Simulation summary

ordered Cs1.5Rb0.5CuAs (Pm) by r2SCAN meta-GGA (remark: doubtful) -> mean clamped-ion dielectric constant 6.116, n_avg (long-wavelength limit, mean over directions) 2.473
AlZrSe (P4/nmm), at the lattice parameters of ZrGaSe by SevenNet-0 (machine-learned potential) (remark: without LO-TO splitting) -> highest-frequency Γ mode without LO–TO splitting 379 cm^-1